Computed values

[GW (G0W0@PBE)] monoclinic ordered Sn0.25Ge0.75Se [Pm], +1.5% [010] uniaxial strain, lateral dimensions fixed: calculated band-gap energy = 0.99 eV
[HSE06@PBE] h-boron nitride [P63/mmc], uniaxial [11-20] strain of -2%: calculated band-gap energy = 4.86 eV [observed: unstrained BN (hexagonal, P63/mmc): band gap = 6.4 eV (approximate)]